Compound  Theory  Remark  Energy of the defect at the boundary minus that of the same defect in bulk TaN [eV]
Cu_i migration along the (11-22) twin boundary of WC-structure TaN  GGA-PBEsol  not checked against measurements  -7.51